Computed values

formula & symmetry & case & method & remark & result \\
\hline
LaCrO2S & P4/mmm & - & RPBE & not the ground state & electronic density of states near the Fermi level (within about 0.2 eV) 0.339 states/eV per atom; DOS spin polarization near E$_F$ 93.75 %; max. atomic spin moment m$_s$ 2.698 μB \\
TiTaC$_2$ & No. 166 & +0.5% biaxial strain parallel to (0001) & r2SCAN meta-GGA & - & electronic density of states near the Fermi level (within about 0.2 eV) 0.279 states/eV per atom; ⟨v$_F$⟩ 7.170 10⁵ m/s \\